Calculated properties

| crystal | symmetry | case | theory | remark | result |
|---|---|---|---|---|---|
| rhombohedral ZrTeFI | R3m | ordered R3m structure with 55% unlike-atom pairs | DFT (LDA) | doubtful: it includes the strain energy of another functional's geometry | formation energy -1.98 eV per atom |
| indium selenide (InSe) | - | atomically thin sheet | vdW-DF-C09 | - | electron affinity 4.35 eV |
| orthorhombic Fe-Co-Pt-Ni compound Fe3CoPtNi7 | Pmmm | biaxially strained by -1% in the (001) plane | DFT-HSE06 | - | volume 11.6 Å³ per atom |
| monoclinic Ir-Pt-Al compound Ir3PtAl4 | P2/m | - | PET-MAD-S 1.6 (machine-learned potential) | - | shear modulus (Hill average) 89.93 GPa; Young's modulus (Hill average) 233.1 GPa; Poisson's ratio (Hill average) 0.296; longitudinal speed of sound in a polycrystal 4.887 km/s; transverse speed of sound in a polycrystal 2.630 km/s; elastic Debye temperature 362.4 K |